Ca<sub>3</sub>Al<sub>2</sub>O<sub>6</sub> (I4/mmm) was studied in the Bethe-Salpeter equation for an X-ray absorption spectrum (on r²SCAN's bands) (remark: at one of O's 2 sites), where its σ<sub>abs</sub> at the first O K-edge XAS peak (BSE) equals 0.87 Mb.

Within r²SCAN+DMFT at 600 K with no U on the anions, paramagnetic, Sr<sub>3</sub>Ti<sub>2</sub>O<sub>6</sub> (Imm2) (double counting: following, bands: r2scan, kelvin: 600, wavelength: 633) is found to have a lowest DMFT plasmon energy E<sub>p</sub> (most conductive polarization or polarization average) of 2.29 eV.

Mg<sub>2</sub>TiB<sub>6</sub> (Pbam) was studied in r²SCAN, where its shear modulus of elasticity equals 129 GPa and its Young's modulus (Y) equals 310 GPa.

Cu2AlBTe4 (I-4) was studied in r²SCAN, where its ΔE<sub>f</sub> equals -0.1 eV per atom.

NbW<sub>3</sub> (Immm) was studied in r²SCAN, where its shear modulus of elasticity equals 127 GPa and its Young's modulus (Y) equals 331 GPa.

trirutile Al<sub>2</sub>TeO<sub>6</sub> was studied in r²SCAN, where its direction-averaged CLTE at 300 K (full QHA with r2SCAN) equals 4.8 ×10⁻⁶ K⁻¹, its percentage of the positive CTE contribution offset by negative-Grüneisen modes at 300 K (r2SCAN) equals 0.00 % and its ratio of lattice thermal conductivity to coefficient of linear thermal expansion at 300 K (r2SCAN) equals 6.89 MW/m.

Ca<sub>4</sub>FeO<sub>5</sub> (C2/m) was studied in r²SCAN+U (remark: the magnetic order is undecided), where its maximum local magnetic moment equals 3.55 Bohr magnetons, its magnetization equals 0.36 T and its lowest energy among non-FM spin configurations, referenced to FM equals 0.0 meV per magnetic atom.

KTlAl<sub>2</sub>O<sub>4</sub> (Pbca) (temperature: 300) was studied in Boltzmann equation in PET-MAD, on a structure that the potential relaxed and DFT didn't, where its ratio of coherences' conductivity κ<sub>C</sub> to total lattice thermal conductivity at 300 K (Boltzmann equation, machine-learned force field) equals 58.94 %, its fraction of the scattering of heat-carrying phonons arising from four-phonon (4ph) processes at 300 K in a Boltzmann transport calculation with a machine learning interatomic potential (MLIP) equals 15.1 %, its phonon mean free path at 50% cumulative lattice thermal conductivity at 300 K (BTE, machine-learning potential) equals 1.2 nm, its lattice thermal conductivity along the a axis at 300 K from the Boltzmann transport equation with a machine learning interatomic potential equals 1.29 W/(m·K), its κ<sub>L</sub> along b at 300 K (BTE, MLIP) equals 1.93 W/(m·K) and its κ<sub>L</sub>,c(300 K) from MLIP + phonon BTE equals 1.57 W/(m·K).

(B<sub>3</sub>P<sub>4</sub>H<sub>16</sub>)(BF<sub>4</sub>) (P1) was studied in HSE06, where its calculated minimum direct band gap equals 7.04 eV.

Sc4Se5S (C2/m) was studied in HSE06, where its atomic volume equals 24 A^3/atom.

Within r²SCAN with spin-orbit coupling, Cs2SrCdBiAs (Pmc21) is found to have a spin splitting at the bottom of the conduction band with the r2SCAN meta-GGA of 86 meV, a linear spin-splitting coefficient at the conduction band minimum (r2SCAN) of 2.36 eV Å, a Rashba-like share of the spin pattern at the bottom of the conduction band (r2SCAN meta-GGA) of 69 %, a fraction of the CBM spin texture along a single axis (r2SCAN) of 96 %, an overall proportion of CBM spin polarization along one axis from r2SCAN of 95 % and a valley splitting at the valence band maximum (r2SCAN) of 0.000 meV.

Within r²SCAN+U, CoTaNb2O5 (Amm2) is found to have a calculated energy gap of 0.0 eV.

SrThAs<sub>2</sub> (Fd-3m) was studied in r²SCAN, where its r2SCAN-calculated ε<sub>inf</sub> equals 11.39.

Within r²SCAN, NiTaN<sub>2</sub> (C2/m) is found to have a calculated energy gap of 0.0 eV.

BaSr<sub>3</sub>Be<sub>4</sub>Si<sub>4</sub> (0001) (P-3m1) was studied in r²SCAN, where its WF equals 1.7 eV.

Within HSE06, MgAl<sub>2</sub>WN<sub>4</sub> (P6<sub>3</sub>/mmc) is found to have a ΔE<sub>f</sub> of -1.1 eV per atom.

Within r²SCAN+U, the (110) surface of CrNbO4 (P-421m) is found to have a surface energy γ of 1.0 J/m2.

LiBeP (21-30) (P6<sub>3</sub>mc) was studied in r²SCAN+rVV10 (remark: perhaps lowered by a distortion), where its surface energy γ equals 1.1 J/m2.

Sr9As4O3 (Cmc21) (no spin) was studied in r²SCANh, where its ΔE<sub>f</sub> equals -2.0 eV per atom.

Ti<sub>3</sub>P<sub>2</sub>Se (P6<sub>3</sub>/mmc) was studied in r²SCAN, where its logarithmically averaged phonon energy ħω_log equals 20.9 meV and its λ⟨ω²⟩ (r2SCAN) equals 193 meV².

Within r²SCAN+rVV10, WMoS<sub>4</sub> (P-6m2) is found to have a shear modulus of elasticity of 41 GPa and a Young's modulus (Y) of 101 GPa.

Zn2AuAlSe4 (I-42m) was studied in DD-RSH-CAM with spin-orbit coupling, where its calculated energy gap equals 2.1 eV.

Within r²SCAN, MgZr<sub>2</sub>O<sub>5</sub> (100) (Cmcm) is found to have a surface energy γ of 1.0 J/m2.

SrOs<sub>2</sub>RhIrB<sub>4</sub> (P2) was studied in r²SCAN, with independent particles, where its Im(ñ) of the film at 365 nm equals 2.43 and its film RI at 365 nm equals 3.20.

HgAs<sub>2</sub> (P4<sub>1</sub>2<sub>1</sub>2) (temperature: 300) was studied in derived from AMSET without the carriers' screening of phonons (r²SCAN's bands fitted to HSE06's, with spin-orbit coupling), and from the phonons' Boltzmann equation (r²SCAN), where its maximum n-type thermoelectric figure of merit at 600 K (κ<sub>L</sub> scaled from 300 K) equals 1.42.

AgTaI<sub>6</sub> (R-3) (element: Ag) was studied in r²SCAN+rVV10, harmonic, where its frequency of the lowest-lying optic mode at the Brillouin-zone centre (r²SCAN, imaginary taken as negative) equals 27 cm-1, its highest zone-centre mode frequency from r²SCAN, neglecting LO–TO splitting equals 166 cm-1, its ω<sub>min</sub> at cell-doubling q-points (r2SCAN, negative if imaginary) equals 22 cm-1, its largest imaginary phonon frequency (r2SCAN, given as negative, 0 if none) equals 0 cm-1, its maximum phonon wavenumber at the r2SCAN level equals 182 cm-1 and its average phonon frequency (r2SCAN) equals 84 cm-1.

Within scattering in proportion to the density of states in r²SCAN, PbSn2GeTe4 (Cm) (temperature: 600, doping: 19) is found to have an n-type Seebeck coefficient S (10¹⁹ cm⁻³, 600 K, DOS-proportional scattering) of -211 uV/K and a thermopower at 600 K for 10¹⁹ cm⁻³ hole doping with a scattering rate proportional to the density of states of 175 uV/K.

Within r²SCAN, Tb4Sc3Se7 (R-3m) is found to have a bulk modulus B<sub>0</sub> of 87 GPa.

Within r²SCAN+rVV10, LaSb<sub>9</sub>As (P4/nmm) is found to have a width of the hyperbolic energy window of 0.00 eV, a CIELAB chroma of 3, a L* of 96, an a* (CIE 1976 L*a*b*) of -1, a colour coordinate b* of 2 and a plasma energy (minimum over polarisation directions) of 4.91 eV.

Y3Al5Si (P-62m) was studied in PBEsol, where its shear modulus of elasticity equals 51 GPa and its Young's modulus (Y) equals 124 GPa.

Li6Mg3CrGe2O12 (Pm) was studied in r²SCAN+U, where its shear modulus of elasticity equals 44 GPa and its Young's modulus (Y) equals 114 GPa.

MnGeO<sub>4</sub> (P2<sub>1</sub>/c) was studied in r²SCAN, where its shear modulus of elasticity equals 141 GPa and its Young's modulus (Y) equals 357 GPa.